Compound	Symmetry	Functional	Result
tetragonal Sc₄Ir₅Zn	P4/mmm	r2SCAN	states at Fermi level with spin-orbit coupling 0.22 per eV per atom; cohesive energy with spin-orbit coupling 5.88 eV/atom
TiPt2Zn2Ga	Pmc21	r2SCAN	states at Fermi level with spin-orbit coupling 0.31 per eV per atom